{"formula": "reaction PH* → H* + P* on Al/Cu-terminated θ-CuAl2(101)", "xc": "RPBE//rev-vdW-DF2", "remark": "not checked against measurements", "reaction energy with each species adsorbed separately [eV]": -0.25}
{"formula": "amorphous In-Ga-Zn-O (In:Ga:Zn = 4:2:3)", "case": "O atom (bonded to 2 In and 2 Zn; 2.62 Å from the defect) at an O vacancy with one H 3.5 Å away (charge -1; as H on metal; the missing O was bonded to 3 In and 1 Zn; the metals nearest to the vacant site are In at 1.9 Å, In at 2.2 Å, In at 2.2 Å, In at 2.4 Å and Zn at 2.9 Å)", "xc": "DFT (r2SCAN)", "remark": "such values missed their lab check; a learned potential made the glass; it may ionize in a larger cell; metals trap two of the electrons, and in HSE06 such forms are almost never as stable as charge +1", "¹⁷O quadrupolar coupling constant C_Q [MHz]": 2.94, "quadrupolar asymmetry parameter ηQ": 0.80}
{"formula": "amorphous In-Ga-Zn-O (In:Ga:Zn = 10:1:1)", "case": "In atom (bonded to 5 O; 3.46 Å from the defect) at an O vacancy with one H 2.5 Å away (charge -1; as H on metal; the missing O was bonded to 2 In and 1 Ga; the metals nearest to the vacant site are In at 1.4 Å, Ga at 1.6 Å, In at 2.2 Å, In at 3.2 Å and In at 3.5 Å)", "xc": "DFT (r2SCAN)", "remark": "such values missed their lab check, which had only other elements; a learned potential made the glass; metals trap two of the electrons, and in HSE06 such forms are almost never as stable as charge +1", "¹¹⁵In quadrupolar coupling constant C_Q [MHz]": 213, "quadrupolar asymmetry parameter ηQ": 0.87}
{"formula": "reaction MoH2Cp2* → MoH2(cyclo[CCHCHCHCH])(Cp)* + H* on Mo(110) precovered with 11.4 O per nm²", "case": "1.75 nm² cell", "xc": "r2SCAN+rVV10//rev-vdW-DF2", "remark": "the same calculation in rev-vdW-DF2 missed its lab check on clean surfaces' barriers; the layer has a lower arrangement that the search missed; the barrier may be far too high, as the path may not begin at the reactant's lowest pose; it binds differently on the clean surface", "ΔEa,app (covered − clean), with gas-phase reference states [eV]": 2.36}
{"formula": "TiO2(001) (anatase, hydroxylated, terminal OH at 4.7 nm⁻²)", "case": "Ti atom (in I3Ti; bonded to 3 I, and to 2 O of the surface) of the adsorbed product of the step O-H* + TiI4 → O-TiI3* + HI, coverage 0.78 per nm²", "xc": "PBEsol ΔSCF on r2SCAN+rVV10 geometries", "remark": "not checked against measurements; the real surface's full reconstruction is left out; the product may have lower forms; less sure for a transition metal in a compound", "core-level Ti 2p3/2 binding-energy shift (relative to Ti bonded to 4 I in gaseous titanium tetraiodide) [eV]": -0.82}
{"formula": "c-boron nitride", "case": "copper at the boron position, charge state -1, 1 unpaired electron, free-carrier scattering neglected, defect concentration 1 × 10²⁰ cm⁻³", "xc": "r2SCAN + T-matrix and Boltzmann transport", "remark": "this method missed its lab check on dopants that give free carriers; the defect's scattering is probably a little low; leaves out scattering by the defect's spin or reorientation; rough, as its electronic state depends on the k-points; the force constants are rough", "κL (300 K, boundary MFP 20 nm) [W/mK]": 52.0, "κL (300 K, boundary MFP 100 nm) [W/mK]": 113, "κL (300 K, boundary MFP 1000 nm) [W/mK]": 171}
{"formula": "gas-phase dissociation BMe2(NC4H8) → BMe2 + NC4H8", "case": "ligand: pyrrolidino", "xc": "CCSD(T)//ωB97X-D3(BJ)", "remark": "not checked against measurements", "bond dissociation energy at 0 K [eV]": 5.37}
{"formula": "amorphous In-Ga-Zn-O (In:Ga:Zn = 2:3:1)", "case": "O atom (bonded to 2 Ga and 1 Zn; 3.77 Å from the defect) at interstitial H (charge -1; as H on metal; nearest metals Ga at 1.6 Å, Ga at 2.3 Å, Ga at 2.5 Å, Ga at 2.7 Å and Ga at 3.0 Å)", "xc": "HSE06 on r2SCAN geometries", "remark": "such values missed their lab check; a learned potential made the glass; usually not the lowest form at this charge", "¹⁷O quadrupolar coupling constant C_Q [MHz]": 6.21}
{"formula": "interstitial H in a non-crystalline In-Ga-Zn mixed oxide (In:Ga:Zn = 3:1:2 by moles of metal)", "case": "168-atom sample no. 3, Fermi level at the conduction band minimum, against ½H2", "xc": "DFT (r2SCAN)", "remark": "a learned potential made the glass; the activation energy is too high, to judge by measurements; corrected for the glass's own relaxation", "E_form,min + E_mig (long-range), charge +1 [eV]": -0.14}
{"formula": "amorphous gallium zinc oxide with an atomic Ga:Zn ratio of 5:1", "case": "Ga atom (bonded to 4 O; 3.31 Å from the defect) at interstitial H (charge -1; as H on metal; nearest metals Ga at 1.7 Å, Zn at 1.7 Å, Ga at 3.0 Å, Ga at 3.1 Å and Ga at 3.2 Å)", "xc": "DFT (r2SCAN)", "remark": "such values missed their lab check; a learned potential made the glass; usually not the lowest form at this charge; includes a lasting rearrangement of the glass", "gallium-71 quadrupolar coupling C_Q [MHz]": -18.2, "quadrupolar asymmetry parameter ηQ": 0.64}
{"formula": "interstitial H in non-crystalline In-Si oxide of metal ratio In:Si = 5:1", "case": "155-atom sample no. 4, Fermi level at the conduction band minimum, against ½H2", "xc": "HISS", "remark": "a learned potential made the glass; not checked against measurements; includes a lasting rearrangement of the glass", "lowest formation energy over all sites for a hydroxyl next to two trapped electrons at charge -1 [eV]": -0.21}
{"formula": "amorphous phase of CaMgSi2O6", "case": "reaction Mg-O + HF → Mg-F + H-O of one molecule with one Mg-O bond, at one 1.9 Å bond picked for a low transition state, with the attacked Mg bonded to 4 O, and the leaving O to 1 Si and 1 Mg at an angle of 141° to the bond, before the molecule comes", "xc": "r2SCAN+rVV10", "remark": "a learned potential made the glass", "q_Bader(attacked Mg) [e]": 1.69, "leaving O Bader charge [e]": -1.61}
{"formula": "gaseous BMe(NEtMe)", "case": "name: (ethylmethylamido)(methyl)boron", "xc": "binary-encounter-Bethe (BEB) theory on G0W0 levels//ωB97X-D3(BJ)", "remark": "not checked against measurements", "electron energy at which the ionization cross section peaks [eV]": 72}
{"formula": "AuAl", "sg": "P21/m", "case": "rearranged defect that replaces one Au with N, cell with β = 92°", "xc": "DFT-PBEsol", "remark": "not checked against measurements; a lower pair with a displaced host atom isn't counted", "formation energy relative to the most stable N site in the extreme Au-rich limit, where a native defect has zero formation energy [eV]": 0.00, "formation energy relative to the most stable N site in the extreme Al-rich limit, where a native defect has zero formation energy [eV]": 0.00, "formation energy relative to the most stable N site, at the midpoint of the chemical potential range [eV]": 0.00}
{"formula": "clean InN(0001)-2×2 with In adatoms", "case": "reaction Al(CH3)3(g) → Al(CH3)2* + CH3* (dissociative adsorption; Al(CH3)2 goes to the In rest atom and CH3 to the In adatom) at an adatom and the nearest rest atom (bare In and bare In), 1.30 nm² cell", "xc": "transition-state theory on rev-vdW-DF2//r2SCAN+rVV10", "remark": "r2SCAN+rVV10 missed its lab check on barriers; this method's largest rise lies between other states", "log10 of the rate constant in s⁻¹ from the adsorbed state at 400 °C": 11.3, "log10 of the rate constant in s⁻¹ from the adsorbed state at 550 °C": 11.7, "log10 of the rate constant in s⁻¹ from the adsorbed state at 700 °C": 12.0}
{"formula": "[Ba(C2H4NO2)(H2O)8]+ in aqueous media", "case": "capped square antiprismatic, singlet, ligand bound by 1 carboxyl O; ligand, in any protonation state: glycinate", "xc": "B3LYP-D4/C-PCM with no outer waters", "harmonic wavenumber of the highest-frequency mode [cm⁻¹]": 3851}
{"formula": "the gas-phase dissociation Sb(NEtMe)2(OH) → Sb(NEtMe)2 + OH", "xc": "B2GP-PLYP-D3(BJ)//ωB97X-D3(BJ)", "remark": "not checked against measurements", "bond dissociation energy at 0 K [eV]": 3.65}
{"formula": "hydroxylated α-Al2O3(0001), with 15.3 bridging OH per nm²", "case": "Cl atom (in Cl3W; bonded to W; accepting an H bond from O; one of 3 alike) of the adsorbed product of the step O-H* + O-WCl4* → (O)2WCl3* + HCl (earlier: WCl5 binds at O-H and loses Cl as HCl), coverage 0.73 per nm²", "xc": "HSE06 ΔSCF on r2SCAN+rVV10 geometries", "remark": "not checked against measurements; the product may have lower forms; less sure, as electrons probably drifted into a level that the hole pulls down", "Cl 2p3/2 BE shift (reference: Cl attached to H in HCl vapor) [eV]": -5.03}
{"formula": "NiAl", "sg": "Pm-3m", "case": "under a constant hydrostatic pressure of 4 GPa, in shear on (110) along [001], other stresses relaxed, stress and strain counted from the hydrostatic state", "xc": "DFT (r2SCAN)", "remark": "past the first instability in r2SCAN", "d_min(Ni–Al) at peak stress (neighbor pairs of the unstrained lattice) [Å]": 2.33, "length of the longest original Ni–Al bond at the stress maximum [Å]": 2.85, "smallest nickel–nickel separation at maximum stress between atoms that were neighbours at zero strain [Å]": 2.71, "longest Ni–Ni bond length at peak stress (bonds as defined in the unstrained crystal) [Å]": 3.00, "smallest aluminum–aluminum separation at maximum stress between atoms that were neighbours at zero strain [Å]": 2.71, "longest Al–Al bond length at peak stress (bonds as defined in the unstrained crystal) [Å]": 3.00}
{"formula": "yttrium aluminum garnet (Y3Al5O12)", "case": "Ce_{Al} center, on the 16a site with 6 O neighbours at a mean 1.92 Å, with the pure elements as reservoirs", "xc": "hybrid DFT (HSE06)", "remark": "a hybrid suits this metal reservoir poorly; not checked against measurements", "defect formation energy with EF halfway between the VBM and CBM [eV]": 0.10, "lowest-formation-energy charge state at midgap [e]": 1, "defect formation energy of the +1 charge state for EF at the valence band edge [eV]": -3.04, "defect formation energy of the 0 charge state for EF at the valence band edge [eV]": 0.71, "defect formation energy of the -1 charge state for EF at the valence band edge [eV]": 6.89}
{"formula": "GaN", "case": "S_{N}-V_{Ga} associate, charge +1, spin 3/2, about C3v symmetry, nucleus: S with 3 Ga at 2.29 Å, part of the defect, 3.04 Å from the atom with the most spin", "xc": "r2SCAN on HSE06 geometries", "remark": "the ground state is unsure; the isotropic part lacks core polarization", "³³S hfcc a_iso [MHz]": 28.0, "dipolar part T of the ³³S hyperfine tensor (A∥ = A_iso + 2T) [MHz]": 2.33}
{"formula": "amorphous indium zinc oxide with an atomic In:Zn ratio of 1:1", "case": "Zn atom (bonded to 4 O at 1.89 to 2.05 Å), defect-free, quenched sample 5", "xc": "HSE06 on r2SCAN geometries", "remark": "such values missed their lab check; a learned potential made the glass; the sign means little, as η is near 1", "⁶⁷Zn quadrupole coupling C_Q (eQV_zz/h) [MHz]": -21.4}
{"formula": "clean ZrN(100) surface", "case": "ordered monolayer of the phosphonic acid C6H7O3P (R-PO(OH)2 → RPO3H* + ½ H2, R = phenyl), 3.18 molecules per nm², 1 per cell", "xc": "BEEF-vdW on rev-vdW-DF2 geometries", "remark": "not checked against measurements", "energy change per molecule on reaction of the gas with the uncoated surface (negative if energy is released) [eV]": -3.83, "bare-substrate work function [eV]": 2.70}
{"formula": "AlN, layered hexagonal, buckling suppressed by constraint, cation-site dopants Mg (16.7%) and Si (16.7%)", "case": "clamped to the wurtzite phase's (0001) plane at +2% biaxial strain, one quasi-random Al32Mg8Si8N48 cell", "xc": "HSE06 on r2SCAN+rVV10 geometries", "remark": "not checked against measurements", "anion-aligned VBM shift from the wurtzite film [eV]": 0.68, "anion-aligned CBM shift from the wurtzite film [eV]": 0.78}
{"formula": "Zn2SnO4", "sg": "P4122", "case": "Ta on Zn's site, on the 4a site with 6 O neighbours at a mean 2.13 Å", "xc": "hybrid DFT (HSE06)", "remark": "a lower state may be missing; spin-orbit coupling matters here, and is left out; less sure for a partly filled d or f shell; the host's gap may be too narrow", "(3+/2+) triple donor level above the valence band [eV]": 3.10, "(3+/2+) triple donor level below the conduction band [eV]": 0.21}
{"formula": "amorphous indium gallium oxide with an atomic In:Ga ratio of 3:1", "case": "O atom (bonded to 4 In at 2.06 to 2.26 Å), defect-free, quenched sample 7", "xc": "HSE06 on r2SCAN geometries", "remark": "such values missed their lab check; a learned potential made the glass", "¹⁷O quadrupolar coupling constant C_Q [MHz]": 2.52}
{"formula": "first intermediate in the aqueous cleavage of the Si-O bond of SiF3-OAl(OH)2(H2O) (a cluster model of a silicate of Al) by acid hydrolysis with H3O⁺", "case": "3 further explicit waters, etchant at 1 mol/L, associative path; at this point: adduct", "xc": "ωB97M-V/SMD//B3LYP-D4", "Wiberg bond index of the Si–O bond to the leaving group": 0.78, "charge of the central Si in Knizia's intrinsic atomic orbital scheme [e]": 1.98, "IAO charge on the leaving O [e]": -1.09}
{"formula": "gaseous Si(OH)(OtBu)3", "case": "name: tris(tert-butoxy)(hydroxy)silane", "xc": "binary-encounter-Bethe (BEB) theory on Hartree-Fock orbitals with an ωB97M-V threshold", "remark": "this method missed its lab check", "maximum total electron-impact ionization cross section [Å²]": 38.8}
{"formula": "cubic Y2O3", "case": "Zn_{Y} center, charge +1, spin 1, on the Y site with 6 O at a mean 2.28 Å, about C2 symmetry, nucleus: O with 1 Zn at 2.00 Å and 3 Y at 2.29 to 2.33 Å, 3.02 Å from the atom with the most spin, mean of 2 alike", "xc": "r2SCAN on HSE06 geometries", "remark": "a lower, rearranged state exists", "CQ(¹⁷O) [MHz]": -2.79, "Voronoi atomic spin population ρ [electrons]": 0.035}
{"formula": "Cl-doped In2O3 (Ia-3, 4.8×10²⁰ cm⁻³, 1.04% of O sites substituted)", "case": "periodic array of neutral dopants, at the undoped r2SCAN lattice, no spin-orbit coupling", "xc": "TASK on r2SCAN geometries", "remark": "the same calculation in HSE06 missed its lab check", "calculated ΔEg (undoped host, same electron density, jellium background) [eV]": -0.025, "optical gap widening in a charged cell of the undoped host with as many extra electrons and a uniform positive background [eV]": 0.746, "optical mass of the pristine host at the same free-electron density with compensating jellium [m0]": 0.344, "unscreened Drude plasma energy with the dopants replaced by jellium at the same free-electron density [eV]": 1.38}
{"formula": "HfZrO4", "sg": "Pc", "case": "Sr_{Hf}-H_{i} associate, polar orthorhombic phase, Hf and Zr in alternate (001) planes, charge 0, spin 1/2, about C1 symmetry, nucleus: Zr with 7 O at 2.02 to 2.29 Å, 4.02 Å from the atom with the most spin", "xc": "DD-PBE0 on HSE06 geometries", "remark": "this charge is never the stable one", "quadrupolar coupling constant of ⁹¹Zr [MHz]": 25.0, "Voronoi atomic spin population ρ [electrons]": 0.009}
{"formula": "the aqueous cleavage of the Si-O bond of Si(CH3)2(OH)-OSi(OH)3 (a cluster model of a low-k organosilicate) by two HF", "case": "3 further explicit waters, etchant at 1 mol/L, its parts already together, associative path", "xc": "ωB97M-V/SMD//B3LYP-D4", "remark": "this method missed its lab check", "electronic complexation energy (reactant complex minus separated reactants) [kJ/mol]": -60.3, "ΔE_elec of TS1 (Si-F formation) vs. separated reactants [kJ/mol]": 0.7, "electronic energy of the intermediate adduct with respect to the isolated reactants [kJ/mol]": -30.1, "electronic energy at the second saddle point (breaking Si···O bond, 2 transfers of H) with the separated reactants taken as zero [kJ/mol]": -3.0, "ΔE_elec of the product complex vs. separated reactants [kJ/mol]": -55.8}